DFT results

Task: estimate the ωB97X-D3(BJ) result for the gas-phase reaction Si(CH3)3(OCH3) + Si(OH)(NH2)3 → Si(CH3)3(OSi(NH2)3) + CH3OH (second reactant: a molecular model of a silanol on nitride; surface modeled: silicon nitride).
Answer: Si-O distance (reacting bond in the first reactant) 1.66 Å, Si-O Mayer bond order (reacting bond in the first reactant) 1.12, Hirshfeld charge on the Si in the first reactant 0.43 e, H-O distance (reacting bond in the second reactant) 0.96 Å and H-O Mayer bond order (reacting bond in the second reactant) 0.94

Q: What does B3LYP-D4/C-PCM give for the intermediate in the aqueous cleavage of the Si-O bond of Si(OSiH3)2(CH3)-OSiH3 (a cluster model of a low-k organosilicate) by acid hydrolysis with H3O⁺ (3 further explicit waters, etchant at 1 mol/L, associative path; at this point: adduct)?
A: The Si-O distance (bond to the leaving group) is 2.104 Å.

Q: What does B3LYP-D4/C-PCM give for the first transition state in the aqueous cleavage of the Si-O bond of Si(OH)3-OSiH3 (a cluster model of SiO2) by F⁻ (no further explicit waters, etchant at 1 mol/L, associative path; at this point: Si-F forms)?
A: The Si-O distance (bond to the leaving group) is 1.649 Å, the magnitude of the imaginary frequency is 146 cm-1, the Si-F distance (forming bond) is 2.353 Å and the angle between the forming bond and the bond to the leaving group is 180 degrees.

Task: estimate the B3LYP-D4/C-PCM result for the intermediate in the aqueous cleavage of the Si-O bond of Si(OH)2-O in the ring Si(OH)2O(Si(OH)2O)2 (a cluster model of strained SiO2) by water (helped by H3PO4) (3 further explicit waters, etchant at 1 mol/L, associative path; at this point: adduct).
Answer: Si-O distance (bond to the leaving group) 1.708 Å

Task: estimate the B3LYP-D4/C-PCM result for the intermediate in the aqueous cleavage of the Si-O bond of Si(OSiH3)(OH)2-OSiH3 (a cluster model of SiO2) by F⁻ with NH4⁺ (3 further explicit waters, etchant at 1 mol/L, its parts already together, associative path; at this point: adduct).
Answer: Si-O distance (bond to the leaving group) 1.774 Å, Si-F distance (new bond) 1.718 Å and angle between the new bond and the bond to the leaving group 179 degrees

Q: What does B3LYP-D4/C-PCM give for the third transition state in the aqueous cleavage of the Si-O bond of SiH2(OSiH3)-OSiH3 (a cluster model of hydrogen silsesquioxane) by water (3 further explicit waters, in pure water, associative path; at this point: Si-O breaks and H transfer)?
A: The Si-O distance (bond to the leaving group) is 1.933 Å and the magnitude of the imaginary frequency is 361 cm-1.

Task: estimate the B3LYP-D4/C-PCM result for the third intermediate in the aqueous cleavage of the Si-O bond of SiF3-OSi(OSiH3)3 (a cluster model of SiO2) by acid hydrolysis with H3O⁺ (3 further explicit waters, etchant at 1 mol/L, associative path; at this point: adduct).
Answer: Si-O distance (bond to the leaving group) 1.842 Å

Q: What does B3LYP-D4/C-PCM give for the first transition state in the aqueous cleavage of the Si-O bond of Si(OH)F2-OSiH3 (a cluster model of SiO2) by HF2⁻ (no further explicit waters, etchant at 1 mol/L, associative path; at this point: Si-F forms)?
A: The Si-O distance (bond to the leaving group) is 1.610 Å, the magnitude of the imaginary frequency is 103 cm-1, the Si-F distance (forming bond) is 2.389 Å and the angle between the forming bond and the bond to the leaving group is 80 degrees.

Task: estimate the B3LYP-D4/C-PCM result for the first transition state in the aqueous cleavage of the Si-O bond of Si(OCH3)2(CH2OC(O)(C(CH3)(=CH2)))-OCH3 by acid hydrolysis with H3O⁺ (3 further explicit waters, etchant at 1 mol/L, associative path; at this point: Si-O forms and H transfer).
Answer: Si-O distance (bond to the leaving group) 1.631 Å, magnitude of the imaginary frequency 156 cm-1, Si-O distance (forming bond) 2.352 Å and angle between the forming bond and the bond to the leaving group 80 degrees

Q: What does B3LYP-D4/C-PCM give for the intermediate in the aqueous cleavage of the Si-O bond of Si(OH)2-O in the ring Si(OH)2O(SiH2O)3 (a cluster model of SiO2) by HF with H3O⁺ (3 further explicit waters, etchant at 1 mol/L, its parts already together, associative path; at this point: adduct)?
A: The Si-O distance (bond to the leaving group) is 1.669 Å, the Si-F distance (new bond) is 1.712 Å and the angle between the new bond and the bond to the leaving group is 92 degrees.

Task: estimate the B3LYP-D4/C-PCM result for the fourth transition state in the aqueous cleavage of the Si-O bond of Si(OSiH3)(OH)F-OSiH3 (a cluster model of SiO2) by water (helped by H3PO4) (3 further explicit waters, etchant at 1 mol/L, associative path; at this point: Si-O breaks).
Answer: Si-O distance (bond to the leaving group) 2.235 Å and magnitude of the imaginary frequency 123 cm-1

Q: What does B3LYP-D4/C-PCM give for the first intermediate in the aqueous cleavage of the Si-O bond of Si(OPO(OH)2)(OSiH3)2-OSiH3 (a cluster model of SiO2) by HF2⁻ (3 further explicit waters, etchant at 1 mol/L, associative path; at this point: adduct)?
A: The Si-O distance (bond to the leaving group) is 1.755 Å, the Si-F distance (new bond) is 1.741 Å and the angle between the new bond and the bond to the leaving group is 178 degrees.

Task: estimate the ωB97X-D3(BJ) result for the product complex of the gas-phase ligand exchange Cu(acac)2 + SiH2Cl2 → Cu(acac)Cl + SiH2ClOC(CH3)(CHC(CH3)(O)) (doublet; acac: acetylacetonate).
Answer: Si-O distance (bond that the reaction forms) 1.72 Å and Si-O Mayer bond order (bond that the reaction forms) 1.55

Task: estimate the ωB97X-D3(BJ) result for the transition state of the gas-phase reaction Hf(CH3O)(MeCp)2(CH3) + Si(NH2)4 → Hf(MeCp)2(CH3)(NH2) + Si(NH2)3(OCH3) (singlet path, step 2 of 2; second reactant: a molecular model of an amino group; surface modeled: silicon nitride).
Answer: Si-O distance (bond that the reaction forms) 1.68 Å and Si-O Mayer bond order (bond that the reaction forms) 0.96

Task: estimate the ωB97X-D3(BJ) result for the protolytic elimination of HCl from SiHCl3 + H2O2 to form SiHCl2OOH in the gas phase.
Answer: Si-O distance (new bond in the first product) 1.66 Å, Si-O Mayer bond order (new bond in the first product) 1.22, Hirshfeld charge on the Si in the first product 0.39 e, H-Cl distance (new bond in the second product) 1.28 Å and H-Cl Mayer bond order (new bond in the second product) 0.99

Task: estimate the B3LYP-D4/C-PCM result for the second intermediate in the aqueous cleavage of the Si-O bond of Si(OH)3-OSi(OH)3 (a cluster model of SiO2) by HF2⁻ (3 further explicit waters, etchant at 1 mol/L, associative path; at this point: adduct).
Answer: Si-O distance (bond to the leaving group) 1.932 Å, Si-F distance (new bond) 1.690 Å and angle between the new bond and the bond to the leaving group 179 degrees